First-principles data

## BaGa4O7 in P-31c
DFT-r2SCAN results
B_0: 150 GPa

## PdRuIr2Te8 in P-1, (100) surface
r²SCAN+rVV10 results
γ_surf: 0.70 J m-2

## cubic RbAgTe in P213
DFT-PBEsol results
shear elastic modulus: 4 GPa
Young's modulus E: 11 GPa

## orthorhombic GeV2O5 in Cmcm
DFT-r2SCAN results
formation enthalpy: -2.29 eV per atom

## hexagonal Ag3F2 in P63/mmc
DFT-r2SCAN results
shear elastic modulus: 18 GPa
Young's modulus E: 52 GPa

## cubic Sc4Ir7As6 in Im-3m, He interstitial (He_{i})
revTPSS results
remark: in a cell of 17 atoms
He binding energy (one added atom): -2.18 eV
ΔV_rel(He_i): 6.5 Å^3

## Na5Ca7Co4N12 in Pm
DFT-r2SCAN results
remark: the magnetic order is undecided
magnetic moment: 0.04 Bohr magnetons per atom

## tetragonal ordered Hg0.5Cd0.5Te in I-42d
r²SCAN+rVV10 results
V/N: 34.7 Å³/atom

## orthorhombic PbInCl3 in Pnma
DFT-HSE06 results
calculated band gap: 3.26 eV

## Mg3CrN4 in P-43m
r²SCAN+rVV10 results
V/N: 11.9 Å³/atom

## rhombohedral PdPt3Sc4O14 in R-3m
DFT-r2SCAN results
formation enthalpy: -2.13 eV per atom

## Ca2Sc5O9 in C2/m
DFT-r2SCAN results
formation enthalpy: -3.63 eV per atom

## monoclinic Co8(IO3)(SO4)7F in Cm
r²SCAN+U results
formation enthalpy: -1.46 eV per atom

## Ca7Zn16GeSb16 in C2/m
HSEsol results
calculated band gap: 0.56 eV

## monoclinic Sc15Hf6Hg4Cd2B36 in C2/m
r²SCANh results
formation enthalpy: -0.86 eV per atom

## LaAg7Zn5 in Imm2
DFT-r2SCAN results
formation enthalpy: -0.17 eV per atom

## Zn2In3Sn2N7 in P3, O on N's site
derived from HSE06, and from a hydrogen-like model (on r²SCAN+rVV10's band mass), and from the study of a defect (r²SCAN+rVV10, against HSE06's band edges) results
ionized donor formation energy with the Fermi level at the conduction band minimum: -1.50 eV

## tetragonal tantalum dioxide fluoride in P4/mmm
DFT-r2SCAN results
V/N: 14.9 Å³/atom

## rhombohedral strontium manganese trioxide in R-3m
DFT-HSE06 results
formation enthalpy: -2.29 eV per atom

## rhombohedral BaLa9Ge2S8 in R-3m
DFT-r2SCAN results
formation enthalpy: -2.17 eV per atom

## rhombohedral Pa2CBr in R-3m
r²SCAN+rVV10 results
shear elastic modulus: 68 GPa
Young's modulus E: 168 GPa

## Y2ZnTe4 in Pnma
the study of doping limits (r²SCAN+rVV10, against HSE06's band edges) results
Fermi-level limit for hole doping, measured upward from the top of the valence band: 0.02 eV
n-type doping limit below the conduction band minimum: 0.06 eV
doping limit (lesser of n-type and p-type): 0.02 eV

## orthorhombic lutetium sesquisulfide in Pnma
r²SCAN+rVV10 results
formation enthalpy: -2.31 eV per atom

## trigonal Cu3In2 in P-3m1
DFT-r2SCAN results
formation enthalpy: 0.00 eV per atom

## orthorhombic PbGaF5 in P212121
DFT-r2SCAN results
formation enthalpy: -2.78 eV per atom

## rhombohedral PbLu3Bi8Sc4Te24 in R3m
r²SCAN+rVV10 results
V/N: 33.3 Å³/atom

## triclinic CeMgSc4Nb6O24 in P-1
DFT-r2SCAN results
formation enthalpy: -3.27 eV per atom

## orthorhombic Ni4B3(311) surface, no spin
DFT-PBEsol results
γ_surf: 2.58 J m-2

## hexagonal YZr3N4 in P63mc
DFT-r2SCAN results
formation enthalpy: -1.87 eV per atom

## orthorhombic lithium indate in Pmm2
DFT-r2SCAN results
shear elastic modulus: 67 GPa
Young's modulus E: 169 GPa

## monoclinic La2O2(O2) in C2/m
TASK results
calculated E_g,dir^TASK − E_g,fund^TASK: 0.17 eV

## monoclinic Li7Zn4InSi4S16 in P2
DFT-r2SCAN results
magnetic moment: 0.00 Bohr magnetons per atom